- ScInO3 (R-3), -0.5% biaxial strain in the (0001) plane: PBEsol static k value 13.3